At the transition-state theory on HSE06-D3(BJ)//r²SCAN+rVV10 level, the reaction F* + MoOCl4 → MoOFCl4* (bound by one of its O in the place of that F) on amorphous SiO2 surface with 4.1 F atoms per nm² (at a gas pressure of 10 Pa, in a 1.45 nm² simulation cell) (remark: r2SCAN+rVV10 missed its lab check on sticking probabilities; one patch of a glass that a learned potential made; the product can fall back, so it assumes a further step that takes 1 s; the slab has a lower form; with estimated vibrations) shows a log10(net TOF / s⁻¹) at 150 °C, without competing reactions of -16.5, a log10(net TOF / s⁻¹) at 250 °C, without competing reactions of -16.1, a log10(net TOF / s⁻¹) at 350 °C, without competing reactions of -15.7 and a log10(net TOF / s⁻¹) at 450 °C, without competing reactions of -15.5. At the transition-state theory on rev-vdW-DF2//r²SCAN+rVV10 level, the reaction [C5H8N]* + Hf(NMe2)4 → NMe2* + [C5H8N]Hf(NMe2)3* (Hf(NMe2)4 = tetrakis(dimethylamido)hafnium) at a full inhibitor layer of pentanenitrile (bound by BuCN → C5H8N* + ½ H2; 2.7 per nm²) on clean W(110) surface (at a gas pressure of 10 Pa, in a 1.48 nm² simulation cell) (remark: not checked against measurements; the product can fall back, so it assumes a further step that takes 1 s; the top may be a constrained point on the way into the layer; with estimated vibrations) shows a log10(net TOF / s⁻¹) at 150 °C, without competing reactions of -24.6, a log10(net TOF / s⁻¹) at 250 °C, without competing reactions of -23.7 and a log10(net TOF / s⁻¹) at 350 °C, without competing reactions of -23.0. According to transition-state theory on rev-vdW-DF2//r²SCAN+rVV10, the reaction MoCl5 → MoCl4* + Cl* at a full inhibitor layer of hexanethiol (bound by HexSH → C6H13S* + ½ H2; 5.9 per nm²) on clean Mo(110) surface (at a gas pressure of 10 Pa, in a 1.54 nm² simulation cell) (remark: not checked against measurements; each molecule is taken to wait as the bound ion; from a constrained structure, not a true saddle; its electronic state is in doubt; the adsorbed precursor is ionized, so this holds only at about one per cell; the inhibitors move aside, over an unknown barrier; the product can fall back, so it assumes a further step that takes 1 s; the top may be a constrained point on the way into the layer; with estimated vibrations) has a log10(net TOF / s⁻¹) at 250 °C, without competing reactions of -17.9, a log10(net TOF / s⁻¹) at 400 °C, without competing reactions of -14.1 and a log10(net TOF / s⁻¹) at 550 °C, without competing reactions of -11.7. According to transition-state theory on r²SCAN+rVV10, the reaction Si(NCO)4 → Si(NCO)3* + NCO* on clean Cu(111) surface (at a gas pressure of 10 Pa, in a 0.88 nm² simulation cell) (remark: this method missed its lab check on sticking probabilities; a higher saddle may lie on the way; an unconfirmed saddle; the product can fall back, so it assumes a further step that takes 1 s) has a log10(net TOF / s⁻¹) at 150 °C, without competing reactions of -5.7, a log10(net TOF / s⁻¹) at 250 °C, without competing reactions of -5.2, a log10(net TOF / s⁻¹) at 350 °C, without competing reactions of -6.4 and a log10(net TOF / s⁻¹) at 450 °C, without competing reactions of -7.4. According to transition-state theory on optB88-vdW//r²SCAN+rVV10, the reaction RuCpEt(CO)2 → Ru(C5H5)Et(CO)* + CO* (RuCpEt(CO)2 = dicarbonyl(cyclopentadienyl)(ethyl)ruthenium) at a full inhibitor layer of aniline (bound by aniline → C6H6N* + ½ H2; 4.5 per nm²), less one molecule per cell, on clean (100)-oriented TiN surface (at a gas pressure of 10 Pa, in a 1.78 nm² simulation cell) (remark: not checked against measurements; from a constrained structure, not a true saddle; the product can fall back, so it assumes a further step that takes 1 s; with estimated vibrations) has a log10(net TOF / s⁻¹) at 150 °C, without competing reactions of -23.5, a log10(net TOF / s⁻¹) at 250 °C, without competing reactions of -22.2 and a log10(net TOF / s⁻¹) at 350 °C, without competing reactions of -21.2. At the transition-state theory on rev-vdW-DF2//r²SCAN+rVV10 level, the reaction O-H* + InMe3 → O-InMe2* + CH4 (InMe3 = trimethylindium) at a full inhibitor layer of (dimethylamino)trimethylsilane (bound by SiMe3(NMe2) + H* → SiC3H9* + C2H7N; 2.5 per nm²), less one molecule per cell, on amorphous HfO2 with 6.7 OH per nm² (1.19 nm² cell, gas at 10 Pa) (remark: not checked against measurements; one patch of a glass that a learned potential made; with estimated vibrations) shows a log10(net TOF / s⁻¹) at 150 °C, without competing reactions of -1.3, a log10(net TOF / s⁻¹) at 250 °C, without competing reactions of -1.6 and a log10(net TOF / s⁻¹) at 350 °C, without competing reactions of -1.8. At the transition-state theory on rev-vdW-DF2//r²SCAN+rVV10 level, the reaction Ru(EtCp)2 → Ru(EtCp)* + EtCp* (Ru(EtCp)2 = bis(ethylcyclopentadienyl)ruthenium) at a full inhibitor layer of (dimethylamino)trimethylsilane (bound by SiMe3(NMe2) → SiC5H14N* + ½ H2; 1.9 per nm²) on clean Ir(111) surface (at a gas pressure of 10 Pa, in a 1.59 nm² simulation cell) (remark: not checked against measurements; a higher saddle may lie on the way; from a constrained structure, not a true saddle; the inhibitors move aside, over an unknown barrier; the product can fall back, so it assumes a further step that takes 1 s; the top may be a constrained point on the way into the layer; with estimated vibrations) shows a log10(net TOF / s⁻¹) at 150 °C, without competing reactions of -36.4, a log10(net TOF / s⁻¹) at 250 °C, without competing reactions of -32.3 and a log10(net TOF / s⁻¹) at 350 °C, without competing reactions of -29.4. At the transition-state theory on optB88-vdW//r²SCAN+rVV10 level, the reaction MoO2Cl2 → MoO2Cl* + Cl* at a full inhibitor layer of butylphosphonic acid (bound by BuPO3H2 → PC4H10O3* + H*; 2.8 per nm²), less one molecule per cell, on OH-terminated wz-CoO(0001), 5.7 bridge-bonded OH per nm², a model for cobalt's native oxide (at a gas pressure of 10 Pa, in a 1.40 nm² simulation cell) (remark: not checked against measurements; the inhibitors move aside, over an unknown barrier; the product can fall back, so it assumes a further step that takes 1 s; this method nearly closes the oxide's gap; with estimated vibrations) shows a log10(net TOF / s⁻¹) at 250 °C, without competing reactions of 4.1, a log10(net TOF / s⁻¹) at 400 °C, without competing reactions of 3.6 and a log10(net TOF / s⁻¹) at 550 °C, without competing reactions of 2.0. At the transition-state theory on r²SCAN+rVV10 level, the reaction O-H* + MoO2Cl2 → O-MoO2Cl* + HCl at a full inhibitor layer of 3-hexyne (bound by hexyne + H* → C6H11*; 2.7 per nm²), less one molecule per cell, on amorphous WO3 with 4.1 OH per nm² (a model of tungsten's native oxide) (1.46 nm² cell, gas at 10 Pa) (remark: not checked against measurements; one patch of a glass that a learned potential made; the top may be a constrained point on the way into the layer; with estimated vibrations) shows a log10(net TOF / s⁻¹) at 250 °C, without competing reactions of 0.9, a log10(net TOF / s⁻¹) at 400 °C, without competing reactions of 0.6 and a log10(net TOF / s⁻¹) at 550 °C, without competing reactions of 0.4. According to transition-state theory on r²SCAN+rVV10, the reaction [C6H6N]* + Ru(EtCp)2 → EtCp* + [C6H6N]Ru(EtCp) (Ru(EtCp)2 = bis(ethylcyclopentadienyl)ruthenium) at a full inhibitor layer of aniline (bound by aniline → C6H6N* + ½ H2; 4.3 per nm²) on clean (110)-oriented NiAl surface (at a gas pressure of 10 Pa, in a 0.92 nm² simulation cell) (remark: not checked against measurements; a structure isn't fully relaxed; a surface atom is drawn up, over an unknown barrier; from a constrained structure, not a true saddle; the final products' energy is unknown; with estimated vibrations) has a log10(net TOF / s⁻¹) at 150 °C, without competing reactions of -58.1, a log10(net TOF / s⁻¹) at 250 °C, without competing reactions of -47.1 and a log10(net TOF / s⁻¹) at 350 °C, without competing reactions of -39.5. According to transition-state theory on rev-vdW-DF2//r²SCAN+rVV10, the reaction MoO2Cl2 → MoO2Cl* + Cl* at a full inhibitor layer of aniline (bound by aniline + OH* → C6H6N* + H2O; 3.3 per nm²), less one molecule per cell, on La2O3(0001) (hexagonal, hydroxylated, 10.0 OH/nm²) (at a gas pressure of 10 Pa, in a 1.20 nm² simulation cell) (remark: not checked against measurements; from a constrained structure, not a true saddle; the product can fall back, so it assumes a further step that takes 1 s; the slab has a lower form; the surface has many forms, and lower ones may exist; with estimated vibrations) has a log10(net TOF / s⁻¹) at 250 °C, without competing reactions of -2.7, a log10(net TOF / s⁻¹) at 400 °C, without competing reactions of -5.3 and a log10(net TOF / s⁻¹) at 550 °C, without competing reactions of -7.0. According to transition-state theory on rev-vdW-DF2//r²SCAN+rVV10, the reaction Ge-H* + B2H6 → Ge-B2H5* + H2 on 2×1 reconstruction of the Si0.5Ge0.5 (100) surface terminated with one hydrogen per dimerized atom (at a gas pressure of 10 Pa, in a 1.22 nm² simulation cell) (remark: this method missed its lab check on sticking probabilities; one random arrangement of the alloy; other bonds change too) has a log10(net TOF / s⁻¹) at 150 °C, without competing reactions of -10.6, a log10(net TOF / s⁻¹) at 250 °C, without competing reactions of -8.2, a log10(net TOF / s⁻¹) at 350 °C, without competing reactions of -6.5 and a log10(net TOF / s⁻¹) at 450 °C, without competing reactions of -5.2. According to transition-state theory on optB88-vdW//r²SCAN+rVV10, the reaction O-H* + MoCl5 → O-MoCl4* + HCl at a full inhibitor layer of butanethiol (bound by BuSH + OH* → C4H9S* + H2O; 3.1 per nm²), less one molecule per cell, on a-Ta2O5 with an OH site density of 4.7 sites/nm² (at a gas pressure of 10 Pa, in a 1.27 nm² simulation cell) (remark: not checked against measurements; from a constrained structure, not a true saddle; one patch of a glass that a learned potential made; the products lie above the transition state; the slab has a lower form; with estimated vibrations) has a log10(net TOF / s⁻¹) at 250 °C, without competing reactions of 3.3, a log10(net TOF / s⁻¹) at 400 °C, without competing reactions of 3.4 and a log10(net TOF / s⁻¹) at 550 °C, without competing reactions of 2.8. According to transition-state theory on rev-vdW-DF2//r²SCAN+rVV10, the reaction MoO2(acac)2 → MoO2(acac)* + acac* (MoO2(acac)2 = bis(acetylacetonato)dioxomolybdenum) on clean Ru(0001) surface (at a gas pressure of 10 Pa, in a 1.57 nm² simulation cell) (remark: this method missed its lab check on sticking probabilities; a bond of the adsorbed molecule is much longer than in the gas; a higher saddle may lie on the way; an unconfirmed saddle; with estimated vibrations) has a log10(net TOF / s⁻¹) at 150 °C, without competing reactions of 4.1, a log10(net TOF / s⁻¹) at 250 °C, without competing reactions of 3.8, a log10(net TOF / s⁻¹) at 350 °C, without competing reactions of 3.3 and a log10(net TOF / s⁻¹) at 450 °C, without competing reactions of 2.9. At the transition-state theory on ωB97M-V//r²SCAN+rVV10 level, the reaction [C6H5O]* + HfCl4 → Cl* + [C6H5O]HfCl3 at a full inhibitor layer of phenol (bound by phenol → C6H5O* + H*; 1.7 per nm²), less one molecule per cell, on amorphous Si3N4, surface groups: 4.3 NH2/nm² + 4.3 NH/nm² (at a gas pressure of 10 Pa, in a 1.16 nm² simulation cell) (remark: not checked against measurements; an unconfirmed saddle; its edge-sharing tetrahedra may be unusually reactive; one patch of a glass that a learned potential made; the slab has a lower form; with estimated vibrations) shows a log10(net TOF / s⁻¹) at 150 °C, without competing reactions of -13.9, a log10(net TOF / s⁻¹) at 250 °C, without competing reactions of -8.8 and a log10(net TOF / s⁻¹) at 350 °C, without competing reactions of -5.2. According to transition-state theory on r²SCAN+rVV10, the reaction HfCl4 → HfCl3* + Cl* at a full inhibitor layer of pyridine (bound by pyridine → pyridine*; 1.9 per nm²) on model Ru native oxide: disordered RuO2 overlayer on Ru(0001), 3.8 OH per nm² (at a gas pressure of 10 Pa, in a 1.57 nm² simulation cell) (remark: not checked against measurements; an upper limit; one patch of a glass that a learned potential made; the reference layer relaxed to a lower form; with estimated vibrations) has a log10(net TOF / s⁻¹) at 150 °C, without competing reactions of 4.2, a log10(net TOF / s⁻¹) at 250 °C, without competing reactions of 4.1 and a log10(net TOF / s⁻¹) at 350 °C, without competing reactions of 4.1. According to transition-state theory on ωB97M-V//r²SCAN+rVV10, the reaction [C4H9S]* + MoO2Cl2 → Cl* + [C4H9S]MoO2Cl* at a full inhibitor layer of butanethiol (bound by BuSH + OH* → C4H9S* + H2O; 3.0 per nm²) on hydroxylated monoclinic ZrO2(-111) with 4.5 bridging OH nm⁻² (at a gas pressure of 10 Pa, in a 1.33 nm² simulation cell) (remark: not checked against measurements; from a constrained structure, not a true saddle; in the adsorbed product the ligand only bridges to the surface; no saddle was found; the product can fall back, so it assumes a further step that takes 1 s; with estimated vibrations) has a log10(net TOF / s⁻¹) at 250 °C, without competing reactions of 1.5, a log10(net TOF / s⁻¹) at 400 °C, without competing reactions of 1.2 and a log10(net TOF / s⁻¹) at 550 °C, without competing reactions of -0.7. According to transition-state theory on rev-vdW-DF2//r²SCAN+rVV10, the reaction Si-H* + RuCp2 → Si-Ru(C5H5)* + CpH (RuCp2 = bis(cyclopentadienyl)ruthenium) on Si(110), with one H on each top Si atom (1.25 nm² cell, gas at 10 Pa) (remark: this method missed its lab check on sticking probabilities; other bonds change too) has a log10(net TOF / s⁻¹) at 150 °C, without competing reactions of -21.6, a log10(net TOF / s⁻¹) at 250 °C, without competing reactions of -17.3, a log10(net TOF / s⁻¹) at 350 °C, without competing reactions of -14.3 and a log10(net TOF / s⁻¹) at 450 °C, without competing reactions of -12.1. At the transition-state theory on r²SCAN+rVV10 level, the reaction MoCl5 → MoCl4* + Cl* at a full inhibitor layer of butylphosphonic acid (bound by BuPO3H2 → PC4H10O3* + ½ H2; 5.4 per nm²) on clean Co(0001) surface (at a gas pressure of 10 Pa, in a 1.47 nm² simulation cell) (remark: not checked against measurements; a surface atom is drawn up, over an unknown barrier; an upper limit; from a constrained structure, not a true saddle; the adsorbed precursor is ionized, so this holds only at about one per cell; the final products' energy is unknown; the true top may be higher; with estimated vibrations) shows a log10(net TOF / s⁻¹) at 250 °C, without competing reactions of -22.6, a log10(net TOF / s⁻¹) at 400 °C, without competing reactions of -17.8 and a log10(net TOF / s⁻¹) at 550 °C, without competing reactions of -14.6. According to transition-state theory on rev-vdW-DF2//r²SCAN+rVV10, the reaction Hf(NMe2)4 → Hf(NMe2)3* + NMe2* (Hf(NMe2)4 = tetrakis(dimethylamido)hafnium) at a full inhibitor layer of aniline (bound by aniline → C6H6N* + H*; 2.7 per nm²), less one molecule per cell, on unpassivated (010)-oriented NiSi (Pnma axes, with b the smallest lattice constant) (at a gas pressure of 10 Pa, in a 1.13 nm² simulation cell) (remark: not checked against measurements; an unconfirmed saddle; the product can fall back, so it assumes a further step that takes 1 s; the slab has a lower form; with estimated vibrations) has a log10(net TOF / s⁻¹) at 150 °C, without competing reactions of -10.7, a log10(net TOF / s⁻¹) at 250 °C, without competing reactions of -12.6 and a log10(net TOF / s⁻¹) at 350 °C, without competing reactions of -13.9. At the transition-state theory on rev-vdW-DF2//r²SCAN+rVV10 level, the reaction C8H11O2Si* + H* → C6H6 + C2H6O2Si* at a full inhibitor layer of trimethoxy(phenyl)silane (bound by SiPh(OMe)3 + H* → SiC8H11O2* + CH4O; 1.8 per nm²) on a-Al2O3 with an OH site density of 7.2 sites/nm² (1.11 nm² supercell) (remark: r2SCAN+rVV10 missed its lab check on layers' densities and losses; one patch of a glass that a learned potential made; the slab has a lower form; with estimated vibrations) shows a log10(net TOF / s⁻¹) at 150 °C, without competing reactions of -4.0, a log10(net TOF / s⁻¹) at 250 °C, without competing reactions of -0.8, a log10(net TOF / s⁻¹) at 350 °C, without competing reactions of 1.4 and a log10(net TOF / s⁻¹) at 450 °C, without competing reactions of 2.9. According to transition-state theory on rev-vdW-DF2//r²SCAN+rVV10, the reaction C4H9S* → C4H9* + S* at a full inhibitor layer of butanethiol (bound by BuSH → C4H9S* + ½ H2; 5.4 per nm²) on clean Pt(111) surface (1.67 nm² supercell) (remark: r2SCAN+rVV10 missed its lab check on layers' densities and losses; the loss may only thin the layer; the product can fall back, so it assumes a further step that takes 1 s; the products may lie far above their lowest places; the reference surface relaxed to a lower form; with estimated vibrations) has a log10(net TOF / s⁻¹) at 150 °C, without competing reactions of -1.0, a log10(net TOF / s⁻¹) at 250 °C, without competing reactions of -0.9, a log10(net TOF / s⁻¹) at 350 °C, without competing reactions of -0.9 and a log10(net TOF / s⁻¹) at 450 °C, without competing reactions of -0.8. According to transition-state theory on r²SCAN+rVV10, the reaction O-H* + MoCl5 → O-MoCl4* + HCl on hydroxylated (0001) surface of wurtzite ZnO with 5.6 bridging OH groups per nm² (at a gas pressure of 10 Pa, in a 1.08 nm² simulation cell) (remark: this method missed its lab check on sticking probabilities; a higher saddle may lie on the way; includes a rearrangement of the surface; the polar slab has an unscreened field; the saddle may be that of another motion; with estimated vibrations) has a log10(net TOF / s⁻¹) at 150 °C, without competing reactions of -6.0, a log10(net TOF / s⁻¹) at 250 °C, without competing reactions of -2.3, a log10(net TOF / s⁻¹) at 350 °C, without competing reactions of 0.2 and a log10(net TOF / s⁻¹) at 450 °C, without competing reactions of 2.0. According to transition-state theory on r²SCAN+rVV10, the reaction O-H* + Ru(dmbd)(CO)3 → O-Ru(CO)3(dmbd·H)* (Ru(dmbd)(CO)3 = tricarbonyl(2,3-dimethylbutadiene)ruthenium) on hydroxylated rutile SnO2(110) surface, terminal OH density 4.7 nm⁻² and bridging OH density 4.7 nm⁻² (at a gas pressure of 10 Pa, in a 1.29 nm² simulation cell) (remark: this method missed its lab check on sticking probabilities; other bonds change too; sensitive to the slab's thickness; the product can fall back, so it assumes a further step that takes 1 s; the saddle may be that of another motion; with estimated vibrations) has a log10(net TOF / s⁻¹) at 150 °C, without competing reactions of -10.6, a log10(net TOF / s⁻¹) at 250 °C, without competing reactions of -11.4, a log10(net TOF / s⁻¹) at 350 °C, without competing reactions of -12.0 and a log10(net TOF / s⁻¹) at 450 °C, without competing reactions of -12.4. According to transition-state theory on r²SCAN+rVV10, the reaction Ru(acac)2* + H2 → RuH(acac)* + Hacac on AlN(0001), with NH2 on three in four of the top Al atoms and NH3 on the rest, carrying the product of N-H* + Ru(acac)3 → N-Ru(acac)2* + Hacac (at a gas pressure of 10 Pa, in a 1.00 nm² simulation cell) (remark: not checked against measurements; a lower path may exist; the polar slab has an unscreened field; the precursor's own reaction is doubtful) has a log10(net TOF / s⁻¹) at 150 °C, without competing reactions of -9.1, a log10(net TOF / s⁻¹) at 250 °C, without competing reactions of -6.9, a log10(net TOF / s⁻¹) at 350 °C, without competing reactions of -5.4 and a log10(net TOF / s⁻¹) at 450 °C, without competing reactions of -4.4. At the transition-state theory on HSE06-D3(BJ)//r²SCAN+rVV10 level, the reaction [C5H7O2]* + TiCl4 → Cl* + [C5H7O2]TiCl3* at a full inhibitor layer of acetylacetone (enol) (bound by Hacac + OH* → C5H7O2* + H2O; 2.0 per nm²), less one molecule per cell, on a-TiO2 with an OH site density of 4.1 sites/nm² (at a gas pressure of 10 Pa, in a 1.46 nm² simulation cell) (remark: not checked against measurements; from a constrained structure, not a true saddle; one patch of a glass that a learned potential made; the product can fall back, so it assumes a further step that takes 1 s; with estimated vibrations) shows a log10(net TOF / s⁻¹) at 150 °C, without competing reactions of -5.9, a log10(net TOF / s⁻¹) at 250 °C, without competing reactions of -6.0 and a log10(net TOF / s⁻¹) at 350 °C, without competing reactions of -7.1.